Relaxed structures from a DFT study of F on O's site next to Ge on Y's site in Y2O3 (Ia-3)

They can include metastable forms and reference structures, such as a clean host or a free molecule. Learned potentials proposed many of the starting structures, and made any amorphous part.

A periodic cell (FGeO95Y63, charge +2), relaxed in HSE06:
160
Lattice="0 -10.5872 -10.5872 10.5872 0 10.5872 -10.5872 -10.5872 0" pbc="T T T"
O -1.625 -11.861 -9.432
O -4.164 -14.27 -9.31
O -6.566 -17.042 -8.976
Y -2.645 -13.25 -7.985
Y -7.946 -18.537 -7.936
Y -4.947 -15.907 -7.945
Y -0.367 -10.587 -7.94
O -4.256 -11.624 -6.972
O -6.55 -14.697 -6.913
O 1.25 -9.43 -6.9
O -6.459 -19.566 -6.56
O -4.125 -17.477 -6.559
O -1.246 -12.186 -6.568
O -9.002 -17.142 -6.452
O -3.674 -14.579 -6.445
O -1.627 -9.318 -6.447
Y -5.25 -13.316 -5.601
Y -0.003 -7.944 -5.631
Y -2.627 -16.237 -5.288
Y -7.941 -15.544 -5.294
Y -2.651 -10.913 -5.271
Y 2.643 -10.242 -5.293
Y -5.292 -18.532 -4.946
Y -0.004 -13.233 -4.947
O -3.69 -19.907 -4.12
O -6.896 -17.151 -4.142
O -1.599 -14.611 -4.132
O -4.126 -12.196 -4.058
O 1.605 -11.858 -4.124
O -3.682 -9.315 -4.12
O -1.147 -17.494 -4.026
O -6.439 -14.283 -4.033
O 1.157 -8.977 -4.027
O -1.17 -6.894 -4.024
O -4.014 -17.042 -3.688
O -9.313 -14.719 -3.708
O 1.275 -14.71 -3.677
O -1.282 -11.729 -3.703
O 4.021 -9.439 -3.675
Y 2.641 -7.937 -2.651
Y -0.341 -5.294 -2.651
Y -2.644 -18.527 -2.646
Y -5.628 -15.883 -2.646
Y -0.339 -15.881 -2.646
Y -7.941 -13.238 -2.641
Y -2.635 -13.239 -2.637
Y 2.644 -13.222 -2.621
Y -4.947 -10.593 -2.641
Y 0.345 -10.585 -2.646
Y 5.636 -10.584 -2.64
Y -2.64 -7.942 -2.63
O -1.274 -20.035 -1.594
O 1.277 -17.051 -1.608
O -4.016 -14.722 -1.605
O -6.568 -11.736 -1.62
O -1.278 -9.426 -1.601
O 1.268 -6.448 -1.603
O 4.041 -11.742 -1.491
O -1.154 -14.276 -1.266
O -9.43 -12.198 -1.278
O 1.164 -12.175 -1.257
O -4.147 -8.989 -1.273
O 4.137 -6.876 -1.282
O -1.163 -3.695 -1.272
O -1.597 -17.157 -1.159
O -6.899 -14.602 -1.167
O -3.691 -11.856 -1.172
O 6.914 -11.869 -1.166
O 1.582 -9.32 -1.175
O 6.465 -8.995 -1.236
O -1.608 -6.559 -1.158
O 3.71 -14.588 -1.111
Y -0.008 -18.531 -0.342
Y -5.292 -13.235 -0.346
Y 5.35 -13.227 -0.346
Y -0.003 -7.942 -0.35
Y 2.656 -16.242 -0.003
Y -2.643 -15.546 0.003
Y -7.942 -10.933 0.004
Y 2.653 -10.843 0.023
Y 7.94 -10.26 -0.026
Y -2.646 -10.244 0.003
Y 2.642 -5.626 -0.007
Y -2.644 -4.957 -0.008
Y 0.003 -13.225 0.336
Y -5.293 -7.95 0.35
Y 5.249 -7.914 0.313
Y 0.002 -2.648 0.339
O 3.595 -9.153 0.992
O 1.643 -14.599 1.17
O -1.581 -11.854 1.159
O -6.904 -9.317 1.161
O -3.688 -6.562 1.16
O 6.901 -6.606 1.168
O 1.59 -4.025 1.156
O 1.145 -17.483 1.27
O -4.128 -14.284 1.265
O -6.458 -12.193 1.265
O -1.148 -8.987 1.274
O 9.351 -8.989 1.273
O 1.169 -6.914 1.275
O -1.258 -14.723 1.6
O 1.325 -11.757 1.621
O 4.356 -11.807 1.625
O -4.021 -9.427 1.606
O 4.019 -6.426 1.615
O -1.292 -4.126 1.615
O 1.25 -1.155 1.603
O 6.397 -9.583 1.703
Y 0.334 -15.893 2.642
Y 2.613 -13.285 2.626
Y -2.645 -13.234 2.647
Y -5.641 -10.589 2.649
Y -0.337 -10.59 2.649
Ge 5.223 -10.575 2.624
Y 2.646 -7.964 2.559
Y -2.638 -7.947 2.646
Y 5.631 -5.279 2.644
Y 2.644 -2.641 2.648
Y 7.93 -7.925 2.679
Y 0.357 -5.296 2.652
O -4.02 -11.747 3.69
O 1.321 -9.434 3.695
O -1.256 -6.454 3.69
O 9.288 -6.462 3.679
O 4.021 -4.124 3.695
O 4.365 -9.482 3.775
O 1.185 -14.251 3.996
O -1.151 -12.193 4.019
O 6.41 -6.919 4.021
O 1.147 -3.686 4.027
O -1.58 -9.321 4.133
O 1.642 -6.58 4.118
O 6.898 -4.028 4.135
O 3.685 -1.267 4.133
F 3.503 -12.088 4.395
Y 0.014 -7.931 4.936
Y 5.29 -2.641 4.951
Y -2.648 -10.93 5.292
Y 2.601 -10.238 5.329
Y 7.934 -5.633 5.3
Y 2.651 -4.944 5.293
Y -0.006 -13.231 5.635
Y 5.346 -7.954 5.647
O 1.607 -11.841 6.441
O 3.708 -6.59 6.421
O 8.983 -4.027 6.442
O 1.18 -8.994 6.551
O 4.133 -3.688 6.583
O 6.447 -1.599 6.572
O 4.029 -9.428 6.817
O -1.264 -11.753 6.892
O 6.545 -6.477 6.887
Y 0.342 -10.591 7.949
Y 2.651 -7.936 7.94
Y 4.942 -5.29 7.94
Y 7.949 -2.647 7.924
O 6.549 -4.112 8.996
O 4.134 -6.896 9.311
O 1.603 -9.317 9.421

A periodic cell (FGeO95Y63), relaxed in HSE06:
160
Lattice="0 -10.5872 -10.5872 10.5872 0 10.5872 -10.5872 -10.5872 0" pbc="T T T"
O -1.611 -11.863 -9.433
O -4.143 -14.275 -9.315
O -6.568 -17.025 -8.975
Y -7.94 -18.52 -7.938
Y -4.953 -15.877 -7.936
Y -2.658 -13.238 -7.938
Y -0.347 -10.601 -7.929
O -6.565 -14.717 -6.895
O -4.027 -11.746 -6.901
O 1.268 -9.438 -6.891
O -4.145 -17.487 -6.559
O -1.171 -12.193 -6.567
O -6.476 -19.576 -6.546
O -1.595 -9.328 -6.459
O -8.985 -17.149 -6.444
O -3.692 -14.611 -6.449
Y -5.297 -13.231 -5.639
Y -0.009 -7.932 -5.649
Y -2.654 -16.227 -5.285
Y -7.941 -15.532 -5.291
Y -2.652 -10.931 -5.296
Y 2.606 -10.152 -5.229
Y 0.004 -13.219 -4.958
Y -5.297 -18.526 -4.939
O -1.596 -14.607 -4.153
O 1.619 -11.832 -4.159
O -3.696 -19.919 -4.143
O -6.9 -17.145 -4.125
O -3.687 -9.31 -4.138
O -1.163 -17.487 -4.027
O -6.449 -14.277 -4.021
O -4.127 -12.19 -4.033
O 1.16 -8.956 -4.009
O -1.152 -6.91 -4.019
O -4.026 -17.046 -3.685
O -9.319 -14.728 -3.691
O 1.262 -14.693 -3.708
O -1.256 -11.742 -3.701
O 4.016 -9.402 -3.656
Y -0.337 -15.88 -2.658
Y -2.638 -13.236 -2.656
Y -4.946 -10.588 -2.656
Y 5.643 -10.601 -2.656
Y -2.642 -18.535 -2.649
Y -5.633 -15.869 -2.643
Y -7.939 -13.235 -2.645
Y 2.649 -13.229 -2.65
Y 0.34 -10.58 -2.635
Y -2.655 -7.939 -2.643
Y 2.651 -7.911 -2.616
Y -0.344 -5.296 -2.647
O -6.572 -11.747 -1.658
O -1.266 -20.022 -1.607
O 1.273 -17.04 -1.609
O -4.003 -14.728 -1.625
O 4.023 -11.739 -1.603
O -1.272 -9.426 -1.602
O 1.277 -6.43 -1.579
O -1.146 -14.278 -1.282
O -9.425 -12.205 -1.251
O 1.154 -12.177 -1.276
O -4.141 -8.979 -1.265
O 6.45 -8.992 -1.279
O 4.136 -6.88 -1.255
O -1.166 -3.701 -1.272
O -1.595 -17.159 -1.171
O -3.664 -11.851 -1.186
O 6.899 -11.86 -1.162
O 1.6 -9.305 -1.151
O -1.607 -6.566 -1.157
O -6.899 -14.602 -1.143
O 3.678 -14.605 -1.147
Y 0.01 -18.535 -0.349
Y -5.273 -13.212 -0.342
Y 5.289 -13.232 -0.346
Y -0.003 -7.932 -0.339
Y 2.641 -16.224 0.003
Y -2.639 -15.543 -0.012
Y -7.889 -10.962 0.026
Y 2.648 -10.927 0.002
Y -2.654 -10.239 -0.005
Y 7.94 -10.244 -0.007
Y 2.675 -5.627 0.016
Y -2.662 -4.955 -0.001
Y 0.004 -13.232 0.339
Y -5.306 -7.93 0.349
Y 5.302 -7.948 0.345
Y -0.043 -2.646 0.327
O -6.241 -11.968 1.134
O -1.597 -11.848 1.146
O 6.924 -6.593 1.136
O 1.608 -14.604 1.16
O -6.922 -9.274 1.17
O 3.686 -9.313 1.162
O -3.695 -6.564 1.164
O 1.588 -3.988 1.211
O 1.153 -17.48 1.271
O -4.12 -14.294 1.259
O 4.134 -12.186 1.271
O -1.163 -8.972 1.272
O 9.447 -9.006 1.267
O 1.162 -6.88 1.272
O -1.257 -14.724 1.587
O 1.272 -11.742 1.602
O -4.024 -9.416 1.617
O 6.567 -9.439 1.6
O 4.034 -6.459 1.598
O -1.284 -4.145 1.598
O 1.259 -1.27 1.644
Ge 2.302 -2.767 2.539
Y 0.349 -15.875 2.644
Y -2.638 -13.237 2.623
Y 2.645 -13.229 2.648
Y -5.592 -10.57 2.616
Y -0.345 -10.585 2.645
Y 4.944 -10.583 2.649
Y 7.953 -7.952 2.634
Y -2.652 -7.939 2.655
Y 2.653 -7.931 2.655
Y 0.306 -5.328 2.653
Y 5.663 -5.317 2.652
O -4.032 -11.787 3.687
O 1.27 -9.426 3.69
O -1.286 -6.461 3.697
O 9.333 -6.466 3.682
O 4.202 -4.371 3.923
O 1.126 -3.664 3.933
O 1.16 -14.273 4.024
O -1.153 -12.19 4.017
O 4.132 -8.973 4.024
O 6.491 -6.93 4.022
O 3.688 -11.852 4.137
O -1.612 -9.324 4.135
O 1.58 -6.563 4.139
O 7 -4.041 4.12
F 3.921 -1.141 4.451
Y -0.005 -7.953 4.957
Y 5.369 -2.781 4.963
Y -2.651 -10.954 5.288
Y 2.648 -10.239 5.298
Y 7.962 -5.663 5.292
Y 2.671 -4.965 5.29
Y -0.002 -13.236 5.64
Y 5.291 -7.923 5.637
O 1.604 -11.86 6.454
O 3.678 -6.566 6.478
O 8.988 -4.034 6.46
O 1.158 -8.987 6.572
O 4.144 -3.667 6.615
O 6.472 -1.638 6.564
O -1.266 -11.751 6.901
O 4.029 -9.421 6.89
O 6.563 -6.444 6.9
Y 7.943 -2.654 7.94
Y 0.359 -10.596 7.953
Y 2.652 -7.952 7.953
Y 4.939 -5.293 7.954
O 6.558 -4.137 8.99
O 4.132 -6.895 9.329
O 1.617 -9.332 9.442

A periodic cell (FGeO95Y63, charge -1, net moment 1 μB), relaxed in HSE06:
160
Lattice="0 -10.5872 -10.5872 10.5872 0 10.5872 -10.5872 -10.5872 0" pbc="T T T"
O -1.617 -11.865 -9.432
O -4.144 -14.281 -9.314
O -6.559 -17.012 -8.984
Y -7.918 -18.584 -7.957
Y -4.948 -15.894 -7.931
Y -2.65 -13.241 -7.938
Y -0.368 -10.578 -7.94
O -6.562 -14.724 -6.892
O -4.024 -11.745 -6.906
O 1.228 -9.434 -6.913
O -1.158 -12.194 -6.562
O -4.111 -17.471 -6.545
O -9.022 -17.127 -6.456
O -1.629 -9.31 -6.455
O -6.636 -19.324 -6.409
O -3.684 -14.607 -6.442
Y -5.297 -13.236 -5.643
Y 0.006 -7.936 -5.646
Y 2.689 -10.216 -5.35
Y -2.644 -16.226 -5.281
Y -7.948 -15.543 -5.296
Y -2.651 -10.931 -5.299
Y -5.318 -18.519 -4.946
Y 0.006 -13.218 -4.93
O -3.675 -19.9 -4.125
O -6.906 -17.119 -4.096
O -1.579 -14.617 -4.141
O 1.57 -11.842 -4.096
O -3.688 -9.313 -4.129
O -1.149 -17.492 -4.017
O -6.454 -14.258 -4.026
O -4.134 -12.194 -4.04
O 1.154 -8.964 -4.023
O -1.171 -6.89 -4.025
O -4.008 -17.015 -3.668
O -9.319 -14.714 -3.683
O 1.284 -14.722 -3.681
O -1.275 -11.737 -3.698
O 4.032 -9.429 -3.648
Y -2.622 -13.241 -2.679
Y 2.654 -13.215 -2.665
Y 0.357 -10.577 -2.657
Y 5.642 -10.581 -2.651
Y -2.652 -18.526 -2.646
Y -5.65 -15.878 -2.645
Y -0.329 -15.89 -2.649
Y -7.929 -13.233 -2.631
Y -4.932 -10.586 -2.646
Y -2.646 -7.938 -2.639
Y 2.646 -7.939 -2.648
Y -0.349 -5.293 -2.647
O -1.285 -20.024 -1.611
O 1.28 -17.059 -1.614
O -4.007 -14.708 -1.609
O -6.534 -11.725 -1.559
O 4.033 -11.749 -1.601
O -1.276 -9.428 -1.603
O 1.265 -6.442 -1.593
O -1.142 -14.287 -1.281
O -9.437 -12.195 -1.272
O 1.172 -12.191 -1.266
O 6.45 -8.982 -1.265
O 4.132 -6.898 -1.259
O -1.167 -3.689 -1.271
O -1.594 -17.156 -1.16
O -6.881 -14.623 -1.189
O 3.684 -14.609 -1.16
O -3.623 -11.861 -1.245
O 6.899 -11.864 -1.165
O 1.603 -9.317 -1.153
O -4.132 -8.997 -1.242
O -1.608 -6.562 -1.158
Y -5.195 -13.23 -0.385
Y 0 -18.533 -0.346
Y 5.289 -13.239 -0.348
Y -0.003 -7.946 -0.346
Y 2.646 -16.236 0.009
Y -2.631 -15.551 -0.006
Y -7.968 -10.894 0.004
Y 2.651 -10.935 -0.003
Y -2.648 -10.274 0.002
Y 7.934 -10.243 -0.003
Y 2.646 -5.616 0.007
Y -2.657 -4.953 0.005
Y 0.021 -13.24 0.336
Y 5.287 -7.939 0.344
Y -0.003 -2.653 0.349
Y -5.334 -7.951 0.357
O -7.04 -9.175 0.937
F -6.891 -12.774 0.972
O -1.55 -11.857 1.139
O 1.614 -14.608 1.161
O -4.145 -14.317 1.245
O 3.69 -9.321 1.16
O -3.678 -6.571 1.176
O 6.897 -6.571 1.151
O 1.539 -4.053 1.183
O 1.124 -17.456 1.253
O 4.142 -12.193 1.269
O -1.162 -8.985 1.274
O 9.414 -8.98 1.263
O 1.159 -6.92 1.273
O -1.277 -14.715 1.59
O 1.287 -11.745 1.608
O 6.559 -9.431 1.605
O 4.018 -6.457 1.604
O -1.292 -4.147 1.61
O 1.254 -1.143 1.62
O -3.987 -9.416 1.69
Ge -4.992 -10.931 2.198
Y 0.345 -15.886 2.647
Y -2.663 -13.217 2.588
Y 2.652 -13.239 2.647
Y -0.336 -10.59 2.645
Y 4.947 -10.589 2.645
Y 2.649 -7.944 2.644
Y 7.932 -7.935 2.645
Y 0.332 -5.317 2.64
Y 5.626 -5.288 2.643
Y -2.629 -7.916 2.676
Y 2.534 -2.642 2.78
O -4 -11.663 3.663
O 1.279 -9.436 3.691
O -1.263 -6.457 3.71
O 9.295 -6.442 3.683
O 3.995 -4.157 3.68
O 1.162 -14.261 4.023
O -1.171 -12.192 4.012
O 4.142 -8.984 4.026
O 6.439 -6.889 4.023
O 1.105 -3.736 4.05
O 3.691 -11.856 4.132
O -1.582 -9.315 4.145
O 1.612 -6.576 4.137
O 6.885 -3.994 4.108
O 3.517 -1.441 4.318
Y 5.239 -2.618 4.941
Y 0.014 -7.945 4.958
Y -2.639 -10.912 5.302
Y 2.653 -10.244 5.295
Y 7.93 -5.624 5.282
Y 2.648 -4.966 5.308
Y -0.002 -13.233 5.632
Y 5.295 -7.94 5.642
O 8.98 -4.021 6.447
O 1.607 -11.857 6.452
O 3.683 -6.579 6.458
O 6.449 -1.598 6.542
O 1.17 -8.987 6.562
O 4.149 -3.707 6.563
O -1.277 -11.751 6.891
O 4.031 -9.438 6.899
O 6.561 -6.451 6.896
Y 0.337 -10.595 7.933
Y 4.946 -5.294 7.944
Y 7.932 -2.65 7.932
Y 2.658 -7.96 7.959
O 6.561 -4.137 8.981
O 4.149 -6.89 9.312
O 1.56 -9.349 9.396

A periodic cell (FGeO95Y63, charge +2), relaxed in DD-r2SCAN (26.7% exact exchange):
160
Lattice="0 -10.5661 -10.5661 10.5661 0 10.5661 -10.5661 -10.5661 0" pbc="T T T"
O -1.624 -11.836 -9.412
O -4.158 -14.241 -9.29
O -6.554 -17.007 -8.958
Y -2.643 -13.221 -7.967
Y -7.931 -18.499 -7.921
Y -4.938 -15.874 -7.928
Y -0.365 -10.565 -7.925
O -4.251 -11.596 -6.963
O -6.535 -14.665 -6.9
O 1.247 -9.411 -6.888
O -1.244 -12.162 -6.555
O -6.447 -19.526 -6.547
O -4.117 -17.443 -6.545
O -8.984 -17.106 -6.439
O -3.667 -14.549 -6.432
O -1.626 -9.299 -6.436
Y -5.241 -13.285 -5.59
Y -0.005 -7.927 -5.62
Y -2.621 -16.202 -5.278
Y -7.925 -15.513 -5.284
Y -2.648 -10.889 -5.263
Y 2.637 -10.222 -5.283
Y -5.281 -18.494 -4.938
Y -0.005 -13.205 -4.94
O -3.683 -19.868 -4.112
O -6.882 -17.115 -4.135
O -1.597 -14.581 -4.124
O -4.119 -12.17 -4.051
O 1.601 -11.833 -4.116
O -3.676 -9.296 -4.114
O -1.143 -17.459 -4.019
O -6.428 -14.252 -4.026
O 1.153 -8.958 -4.019
O -1.169 -6.88 -4.018
O -4.006 -17.007 -3.681
O -9.296 -14.69 -3.701
O 1.273 -14.679 -3.67
O -1.28 -11.705 -3.697
O 4.012 -9.419 -3.668
Y -2.638 -18.49 -2.641
Y -5.616 -15.851 -2.642
Y -0.336 -15.849 -2.641
Y -7.926 -13.212 -2.636
Y -2.629 -13.212 -2.633
Y 2.639 -13.195 -2.617
Y -4.94 -10.571 -2.637
Y 0.341 -10.563 -2.641
Y 5.622 -10.562 -2.635
Y -2.636 -7.925 -2.626
Y 2.635 -7.92 -2.646
Y -0.34 -5.283 -2.646
O -1.272 -19.995 -1.592
O 1.274 -17.017 -1.607
O -4.008 -14.692 -1.603
O -6.555 -11.713 -1.618
O -1.276 -9.406 -1.599
O 1.265 -6.434 -1.6
O 4.032 -11.717 -1.489
O -1.151 -14.247 -1.264
O -9.413 -12.173 -1.276
O 1.163 -12.149 -1.253
O -4.139 -8.97 -1.271
O 4.129 -6.863 -1.28
O -1.163 -3.687 -1.27
O -1.594 -17.122 -1.158
O -6.885 -14.574 -1.165
O -3.684 -11.831 -1.171
O 6.899 -11.844 -1.162
O 1.58 -9.3 -1.172
O 6.452 -8.976 -1.233
O -1.606 -6.545 -1.157
O 3.702 -14.557 -1.108
Y -0.008 -18.494 -0.34
Y -5.281 -13.208 -0.345
Y 5.336 -13.196 -0.339
Y -0.004 -7.924 -0.347
Y 2.649 -16.207 -0.004
Y -2.637 -15.516 0.002
Y -7.927 -10.91 0.002
Y 2.647 -10.819 0.023
Y -2.641 -10.225 0.002
Y 7.923 -10.24 -0.024
Y 2.637 -5.614 -0.007
Y -2.64 -4.948 -0.007
Y 0.004 -13.199 0.334
Y -5.284 -7.933 0.347
Y 5.24 -7.899 0.311
Y 0 -2.642 0.337
O 3.593 -9.138 0.995
O 1.64 -14.569 1.167
O -1.578 -11.83 1.155
O -6.892 -9.297 1.157
O 6.888 -6.592 1.164
O -3.681 -6.548 1.158
O 1.587 -4.017 1.153
O 1.142 -17.448 1.267
O -4.12 -14.255 1.261
O -6.446 -12.168 1.262
O -1.146 -8.969 1.271
O 9.332 -8.971 1.27
O 1.168 -6.901 1.273
O -1.255 -14.692 1.596
O 4.353 -11.777 1.626
O 1.324 -11.732 1.618
O -4.013 -9.408 1.602
O 4.013 -6.414 1.611
O -1.29 -4.117 1.612
O 1.247 -1.153 1.6
O 6.38 -9.568 1.703
Y 0.332 -15.859 2.637
Y 2.615 -13.254 2.619
Y -2.64 -13.207 2.64
Y -5.629 -10.567 2.643
Y -0.334 -10.569 2.643
Ge 5.216 -10.555 2.618
Y -2.633 -7.931 2.641
Y 2.645 -7.949 2.558
Y 0.354 -5.286 2.645
Y 5.618 -5.267 2.637
Y 2.638 -2.636 2.642
Y 7.912 -7.911 2.671
O -4.013 -11.723 3.682
O 1.32 -9.417 3.685
O -1.253 -6.442 3.682
O 9.27 -6.449 3.67
O 4.013 -4.116 3.686
O 4.362 -9.471 3.763
O 1.185 -14.219 3.988
O -1.149 -12.168 4.01
O 6.396 -6.906 4.009
O 1.145 -3.679 4.018
O -1.576 -9.303 4.124
O 1.641 -6.568 4.11
O 6.884 -4.019 4.126
O 3.677 -1.264 4.125
F 3.501 -12.061 4.377
Y 0.015 -7.916 4.928
Y 5.279 -2.635 4.942
Y -2.642 -10.906 5.281
Y 2.599 -10.222 5.313
Y 7.916 -5.621 5.287
Y 2.646 -4.935 5.282
Y -0.006 -13.206 5.62
Y 5.332 -7.941 5.628
O 1.607 -11.82 6.424
O 3.7 -6.578 6.406
O 8.964 -4.019 6.429
O 1.179 -8.978 6.535
O 4.125 -3.68 6.569
O 6.433 -1.595 6.558
O 4.022 -9.411 6.801
O -1.261 -11.729 6.878
O 6.53 -6.464 6.871
Y 0.34 -10.57 7.93
Y 2.646 -7.922 7.923
Y 4.935 -5.279 7.924
Y 7.931 -2.642 7.908
O 6.534 -4.102 8.979
O 4.125 -6.882 9.291
O 1.6 -9.298 9.4

A periodic cell (FGeO95Y63), relaxed in DD-r2SCAN (26.7% exact exchange):
160
Lattice="0 -10.5661 -10.5661 10.5661 0 10.5661 -10.5661 -10.5661 0" pbc="T T T"
O -1.607 -11.84 -9.414
O -4.138 -14.246 -9.295
O -6.56 -16.99 -8.954
Y -7.929 -18.48 -7.92
Y -4.948 -15.845 -7.918
Y -2.657 -13.211 -7.922
Y -0.346 -10.582 -7.911
O -6.556 -14.686 -6.88
O -4.023 -11.721 -6.888
O 1.263 -9.42 -6.877
O -1.174 -12.168 -6.553
O -6.469 -19.532 -6.53
O -4.141 -17.45 -6.543
O -8.971 -17.114 -6.428
O -3.688 -14.581 -6.436
O -1.593 -9.311 -6.446
Y -5.29 -13.203 -5.625
Y -0.012 -7.916 -5.634
Y -2.654 -16.192 -5.273
Y -7.929 -15.501 -5.279
Y -2.651 -10.906 -5.285
Y 2.6 -10.133 -5.218
Y 0.001 -13.189 -4.95
Y -5.29 -18.488 -4.929
O 1.613 -11.807 -4.15
O -3.693 -19.879 -4.134
O -6.891 -17.109 -4.114
O -1.595 -14.577 -4.146
O -3.683 -9.289 -4.13
O -1.166 -17.451 -4.017
O -6.44 -14.246 -4.012
O -4.122 -12.165 -4.025
O 1.154 -8.936 -3.998
O -1.153 -6.897 -4.009
O -4.022 -17.012 -3.675
O -9.304 -14.698 -3.682
O 1.254 -14.661 -3.702
O -1.256 -11.716 -3.694
O 4.004 -9.381 -3.646
Y -0.338 -15.848 -2.652
Y -2.635 -13.208 -2.651
Y 5.626 -10.581 -2.652
Y -2.641 -18.499 -2.643
Y -5.624 -15.836 -2.636
Y -7.927 -13.208 -2.639
Y 2.639 -13.2 -2.643
Y -4.942 -10.565 -2.65
Y 0.333 -10.556 -2.628
Y -2.655 -7.922 -2.636
Y 2.642 -7.893 -2.608
Y -0.345 -5.286 -2.641
O -6.564 -11.722 -1.656
O -1.267 -19.982 -1.603
O 1.267 -17.006 -1.605
O -3.997 -14.698 -1.624
O 4.011 -11.714 -1.598
O -1.274 -9.405 -1.597
O 1.271 -6.413 -1.571
O -1.145 -14.249 -1.28
O 1.148 -12.15 -1.272
O -4.138 -8.96 -1.26
O 6.434 -8.975 -1.276
O -1.166 -3.694 -1.268
O -1.594 -17.124 -1.169
O -9.409 -12.181 -1.241
O -3.657 -11.825 -1.185
O 6.883 -11.837 -1.158
O 4.124 -6.864 -1.25
O -1.608 -6.552 -1.154
O -6.89 -14.571 -1.139
O 3.666 -14.574 -1.143
O 1.592 -9.284 -1.147
Y 0.006 -18.498 -0.346
Y -5.262 -13.185 -0.341
Y 5.274 -13.204 -0.342
Y -0.007 -7.914 -0.334
Y 2.632 -16.189 0.005
Y -2.636 -15.513 -0.013
Y -7.874 -10.941 0.03
Y 2.639 -10.902 0.004
Y -2.655 -10.219 -0.001
Y 7.922 -10.226 -0.006
Y 2.667 -5.609 0.022
Y -2.662 -4.948 0
Y 0.001 -13.204 0.337
Y 5.288 -7.932 0.342
Y -0.045 -2.645 0.327
Y -5.301 -7.916 0.351
O -6.216 -11.93 1.122
O -1.596 -11.823 1.144
O 6.91 -6.582 1.132
O 1.602 -14.574 1.159
O -6.917 -9.255 1.172
O 3.674 -9.292 1.162
O -3.691 -6.55 1.164
O 1.589 -3.973 1.225
O 1.146 -17.444 1.27
O -4.113 -14.266 1.255
O 4.123 -12.16 1.27
O -1.165 -8.951 1.272
O 9.428 -8.991 1.265
O 1.156 -6.862 1.272
O -1.257 -14.694 1.583
O 1.266 -11.717 1.601
O -4.021 -9.395 1.619
O 6.551 -9.421 1.597
O 4.025 -6.446 1.596
O -1.283 -4.138 1.596
O 1.258 -1.289 1.661
Ge 2.282 -2.758 2.542
Y 0.342 -15.841 2.64
Y -2.636 -13.209 2.617
Y 2.637 -13.202 2.644
Y -5.586 -10.551 2.62
Y -0.346 -10.562 2.641
Y 4.932 -10.56 2.645
Y 7.937 -7.938 2.629
Y 0.3 -5.317 2.65
Y 5.652 -5.309 2.646
Y -2.652 -7.923 2.653
Y 2.645 -7.911 2.653
O -4.025 -11.765 3.68
O 1.264 -9.403 3.684
O 9.312 -6.454 3.675
O -1.288 -6.446 3.692
O 4.204 -4.387 3.934
O 1.126 -3.64 3.913
O 1.155 -14.244 4.017
O -1.153 -12.165 4.01
O 4.12 -8.953 4.018
O 6.479 -6.92 4.014
O 3.677 -11.826 4.13
O -1.612 -9.305 4.129
O 1.57 -6.544 4.133
O 6.989 -4.033 4.108
F 3.935 -1.121 4.466
Y -0.009 -7.937 4.952
Y 5.354 -2.778 4.954
Y -2.65 -10.932 5.278
Y 2.639 -10.219 5.29
Y 7.944 -5.65 5.281
Y 2.662 -4.957 5.285
Y -0.006 -13.209 5.628
Y 5.276 -7.904 5.625
O 1.597 -11.835 6.444
O 8.967 -4.027 6.449
O 3.664 -6.552 6.47
O 1.152 -8.968 6.562
O 4.13 -3.657 6.606
O 6.456 -1.637 6.551
O -1.267 -11.728 6.89
O 4.018 -9.401 6.877
O 6.545 -6.428 6.887
Y 0.353 -10.576 7.94
Y 2.644 -7.937 7.941
Y 4.926 -5.281 7.94
Y 7.923 -2.649 7.926
O 6.541 -4.128 8.974
O 4.12 -6.881 9.314
O 1.611 -9.316 9.428
